With r2SCAN+rVV10, we obtain for Ce2NdRb3Se6 in C2/m, No. 12 a M_tot (excl. Nd 4f) of 0.00 μB per formula unit.
With r2SCAN meta-GGA, we obtain for La4Ce3NdN8 in R-3m a M_tot (excl. Nd 4f) of 0.00 μB per formula unit.
Calculations on NdGdH2Cl4 in P-6m2 with r2SCAN+rVV10 yield a M_tot (excl. Nd 4f) of 0.00 μB per formula unit.